| Crystal | System | Functional | Remark | Result |
|---|---|---|---|---|
| a-SiO<sub>2</sub> with a surface OH coverage of 4.1 per nm² | reaction [C2H2O2]H* + RuO4 → [C2H2O2]ORuO2(OH)* at a full inhibitor layer of acetic acid (bound by AcOH + OH* → C2H3O2* + H2O; 3.4 per nm²), less one molecule per cell,, 1.45 nm² surface unit cell, gas-phase pressure of 10 Pa | transition-state theory on HSE06-D3(BJ)//r2SCAN+rVV10 | not checked against measurements; its electronic state is in doubt; one patch of a glass that a learned potential made; the slab has a lower form; with estimated vibrations | log10(net TOF / s⁻¹) at 150 °C, without competing reactions -10.0; log10(net TOF / s⁻¹) at 250 °C, without competing reactions -8.2; log10(net TOF / s⁻¹) at 350 °C, without competing reactions -6.9 |
| clean TiN(100) | reaction [CH3O]* + Mo(PhEt)2 → [CH3O]Mo(PhEt)* + PhEt (Mo(PhEt)2 = bis(ethylbenzene)molybdenum) at a full inhibitor layer of trimethoxy(propyl)silane (bound by Si(nPr)(OMe)3 → SiC5H13O2* + CH3O*; 1.7 per nm²), 1.78 nm² surface unit cell, gas-phase pressure of 10 Pa | transition-state theory on r2SCAN+rVV10 | not checked against measurements; no saddle was found; the products lie above the transition state; with estimated vibrations | log10(net TOF / s⁻¹) at 150 °C, without competing reactions -15.8; log10(net TOF / s⁻¹) at 250 °C, without competing reactions -13.0; log10(net TOF / s⁻¹) at 350 °C, without competing reactions -11.1 |
| hydroxylated monoclinic ZrO<sub>2</sub>(-111) facet bearing 4.5 bridging OH groups per square nanometer | reaction MoCl5 → MoCl4* + Cl* at a full inhibitor layer of trimethoxy(propyl)silane (bound by Si(nPr)(OMe)3 + H* → SiC5H13O2* + CH4O; 2.3 per nm²), 1.33 nm² surface unit cell, gas-phase pressure of 10 Pa | transition-state theory on optB88-vdW//r2SCAN+rVV10 | not checked against measurements; a higher saddle may lie on the way; a surface atom is drawn up, over an unknown barrier; from a constrained structure, not a true saddle; other bonds change too; with estimated vibrations | log10(net TOF / s⁻¹) at 250 °C, without competing reactions -23.3; log10(net TOF / s⁻¹) at 400 °C, without competing reactions -18.2; log10(net TOF / s⁻¹) at 550 °C, without competing reactions -15.0 |
| non-crystalline Si<sub>3</sub>N<sub>4</sub> with 4.3 surface NH<sub>2</sub> and 4.3 surface NH per square nanometer | reaction Ru(chd)(CO)3 → RuC9H8O3(NH2)* (in which the surface's Si-N bond parts, with what it took from the surface in brackets; Ru(chd)(CO)3 = tricarbonyl(1,3-cyclohexadiene)ruthenium) at a full inhibitor layer of acetic acid (bound by AcOH + NH2* → C2H3O2* + NH3; 4.3 per nm²), less one molecule per cell,, 1.16 nm² surface unit cell, gas-phase pressure of 10 Pa | transition-state theory on optB88-vdW//r2SCAN+rVV10 | not checked against measurements; its edge-sharing tetrahedra may be unusually reactive; one patch of a glass that a learned potential made; the product can fall back, so it assumes a further step that takes 1 s; the slab has a lower form; with estimated vibrations | log10(net TOF / s⁻¹) at 150 °C, without competing reactions -10.0; log10(net TOF / s⁻¹) at 250 °C, without competing reactions -8.8; log10(net TOF / s⁻¹) at 350 °C, without competing reactions -8.9 |
| amorphous Ta2O5 with 4.7 OH per nm² | reaction Ru(acac)3 → Ru(acac)2* + acac* (Ru(acac)3 = tris(acetylacetonato)ruthenium), 1.27 nm² cell, gas at 10 Pa | transition-state theory on r2SCAN+rVV10 | this method missed its lab check on sticking probabilities; a lower path may exist; crowded by its periodic images; one patch of a glass that a learned potential made; other bonds change too; the product can fall back, so it assumes a further step that takes 1 s; the saddle may be that of another motion; the slab has a lower form; with estimated vibrations | log10(net TOF / s⁻¹) at 150 °C, without competing reactions -22.6; log10(net TOF / s⁻¹) at 250 °C, without competing reactions -18.5; log10(net TOF / s⁻¹) at 350 °C, without competing reactions -18.0; log10(net TOF / s⁻¹) at 450 °C, without competing reactions -17.9 |
| native oxide of molybdenum, modeled as amorphous MoO<sub>3</sub> with 4.1 OH per nm² | reaction O-H* + Hf(NMe2)4 → O-Hf(NMe2)3* + HNMe2 (Hf(NMe2)4 = tetrakis(dimethylamido)hafnium), 1.46 nm² surface unit cell, gas-phase pressure of 10 Pa | transition-state theory on optB88-vdW//r2SCAN+rVV10 | r2SCAN+rVV10 missed its lab check on sticking probabilities; a structure isn't fully relaxed; an electron probably moves on adsorption; an upper limit; its electronic state is in doubt; no saddle was found; one patch of a glass that a learned potential made; the path was followed in a higher electronic state | log10(net TOF / s⁻¹) at 150 °C, without competing reactions 4.1; log10(net TOF / s⁻¹) at 250 °C, without competing reactions 4.1; log10(net TOF / s⁻¹) at 350 °C, without competing reactions 4.0; log10(net TOF / s⁻¹) at 450 °C, without competing reactions 4.0 |
| clean (0001) surface of ruthenium | reaction HfCp(NMe2)3 → C11H22HfN3* + H* (by C-H scission; HfCp(NMe2)3 = (cyclopentadienyl)tris(dimethylamido)hafnium) at a full inhibitor layer of butanoic acid (bound by nPrCOOH → C4H7O2* + ½ H2; 6.3 per nm²), 1.57 nm² surface unit cell, gas-phase pressure of 10 Pa | transition-state theory on r2SCAN+rVV10 | not checked against measurements; a surface atom is drawn up, over an unknown barrier; from a constrained structure, not a true saddle; the final products' energy is unknown; with estimated vibrations | log10(net TOF / s⁻¹) at 150 °C, without competing reactions -96.1; log10(net TOF / s⁻¹) at 250 °C, without competing reactions -79.1; log10(net TOF / s⁻¹) at 350 °C, without competing reactions -67.5 |
| clean (110) surface of tungsten | reaction [C2H5S]* + HfCl4 → Cl* + [C2H5S]HfCl3* at a full inhibitor layer of ethanethiol (bound by EtSH → C2H5S* + ½ H2; 6.1 per nm²), less one molecule per cell,, 1.48 nm² surface unit cell, gas-phase pressure of 10 Pa | transition-state theory on r2SCAN+rVV10 | not checked against measurements; from a constrained structure, not a true saddle; the product can fall back, so it assumes a further step that takes 1 s; the separated products may be too high; the top may be a constrained point on the way into the layer; with estimated vibrations | log10(net TOF / s⁻¹) at 150 °C, without competing reactions -0.3; log10(net TOF / s⁻¹) at 250 °C, without competing reactions -0.5; log10(net TOF / s⁻¹) at 350 °C, without competing reactions -2.2 |
| a-Al<sub>2</sub>O<sub>3</sub> with a surface OH coverage of 7.2 per nm² | reaction [C6H6N]* + Mo(MeCp)(CO)2(NO) → [C6H6N]Mo(MeCp)(CO)(NO)* + CO (Mo(MeCp)(CO)2(NO) = dicarbonyl(methylcyclopentadienyl)(nitrosyl)molybdenum) at a full inhibitor layer of aniline (bound by aniline + OH* → C6H6N* + H2O; 4.5 per nm²), less one molecule per cell,, 1.11 nm² surface unit cell, gas-phase pressure of 10 Pa | transition-state theory on HSE06-D3(BJ)//r2SCAN+rVV10 | not checked against measurements; an unconfirmed saddle; one patch of a glass that a learned potential made; the slab has a lower form; with estimated vibrations | log10(net TOF / s⁻¹) at 150 °C, without competing reactions -22.1; log10(net TOF / s⁻¹) at 250 °C, without competing reactions -18.4; log10(net TOF / s⁻¹) at 350 °C, without competing reactions -15.8 |
| a-HfO<sub>2</sub> with a surface OH coverage of 6.7 per nm² | reaction O-H* + Hf(OtBu)4 → O-Hf(OtBu)3* + tBuOH (Hf(OtBu)4 = tetrakis(tert-butoxo)hafnium) at a full inhibitor layer of aniline (bound by aniline + OH* → C6H6N* + H2O; 4.2 per nm²), 1.19 nm² surface unit cell, gas-phase pressure of 10 Pa | transition-state theory on HSE06-D3(BJ)//r2SCAN+rVV10 | not checked against measurements; a surface atom is drawn up, over an unknown barrier; an unconfirmed saddle; crowded by its periodic images; one patch of a glass that a learned potential made; the separated products may be too high; with estimated vibrations | log10(net TOF / s⁻¹) at 150 °C, without competing reactions -26.9; log10(net TOF / s⁻¹) at 250 °C, without competing reactions -23.3; log10(net TOF / s⁻¹) at 350 °C, without competing reactions -20.9 |
| a-TiO<sub>2</sub> with a surface OH coverage of 4.1 per nm² | reaction O-[C4H12NSi]* + Ru(EtCp)2 → O-Ru(EtCp)* + [C4H12NSi]EtCp* (Ru(EtCp)2 = bis(ethylcyclopentadienyl)ruthenium) at a full inhibitor layer of bis(dimethylamino)dimethylsilane (bound by SiMe2(NMe2)2 + H* → SiC4H12N* + C2H7N; 2.0 per nm²), 1.46 nm² surface unit cell, gas-phase pressure of 10 Pa | transition-state theory on rev-vdW-DF2//r2SCAN+rVV10 | not checked against measurements; one patch of a glass that a learned potential made; the product can fall back, so it assumes a further step that takes 1 s; with estimated vibrations | log10(net TOF / s⁻¹) at 150 °C, without competing reactions -36.1; log10(net TOF / s⁻¹) at 250 °C, without competing reactions -32.0; log10(net TOF / s⁻¹) at 350 °C, without competing reactions -29.2 |
| bare Pt(111) | reaction HfCl4 → HfCl3* + Cl* at a full inhibitor layer of aniline (bound by aniline → aniline*; 1.8 per nm²), 1.67 nm² cell, gas at 10 Pa | transition-state theory on r2SCAN+rVV10 | not checked against measurements; from a constrained structure, not a true saddle; the product can fall back, so it assumes a further step that takes 1 s; the top may be a constrained point on the way into the layer; with estimated vibrations | log10(net TOF / s⁻¹) at 150 °C, without competing reactions 4.2; log10(net TOF / s⁻¹) at 250 °C, without competing reactions 4.1; log10(net TOF / s⁻¹) at 350 °C, without competing reactions 3.4 |
| clean (111) surface of copper | reaction [C2H3O2]* + HfCp(NMe2)3 → NMe2* + [C2H3O2]Hf(C5H5)(NMe2)2* (HfCp(NMe2)3 = (cyclopentadienyl)tris(dimethylamido)hafnium) at a full inhibitor layer of acetic acid (bound by AcOH → C2H3O2* + ½ H2; 6.7 per nm²), 1.48 nm² surface unit cell, gas-phase pressure of 10 Pa | transition-state theory on r2SCAN+rVV10 | not checked against measurements; a surface atom is drawn up, over an unknown barrier; from a constrained structure, not a true saddle; the final products' energy is unknown; with estimated vibrations | log10(net TOF / s⁻¹) at 150 °C, without competing reactions -28.0; log10(net TOF / s⁻¹) at 250 °C, without competing reactions -23.1; log10(net TOF / s⁻¹) at 350 °C, without competing reactions -19.8 |
| amorphous WO<sub>3</sub> with 4.1 OH/nm² (model of the native oxide on W) | reaction MoCl5 → MoCl4* + Cl* at a full inhibitor layer of bis(dimethylamino)dimethylsilane (bound by SiMe2(NMe2)2 + 2 H* → SiC4H13N* + C2H7N; 2.0 per nm²), less one molecule per cell,, 1.46 nm² surface unit cell, gas-phase pressure of 10 Pa | transition-state theory on HSE06-D3(BJ)//r2SCAN+rVV10 | not checked against measurements; an unconfirmed saddle; one patch of a glass that a learned potential made; the product can fall back, so it assumes a further step that takes 1 s; with estimated vibrations | log10(net TOF / s⁻¹) at 250 °C, without competing reactions -3.9; log10(net TOF / s⁻¹) at 400 °C, without competing reactions -3.3; log10(net TOF / s⁻¹) at 550 °C, without competing reactions -4.9 |